r2SCAN meta-GGA predicts that the (10-10) facet of Mg5Y (R32, #155) (6.4 Å thick layer) (remark: doubtful: it includes the strain energy of another functional's geometry) has a surface energy of 0.71 J/m2.

r2SCAN meta-GGA predicts that Rb3K2CuP2 (R-3m, #166) has a shear modulus (Hill average) of 9.76 GPa, a Young's modulus (Hill average) of 25.31 GPa, an elastic constant C11 of 39.21 GPa, an elastic constant C12 of 14.96 GPa, an elastic constant C13 of 5.77 GPa and an elastic constant C33 of 56.09 GPa.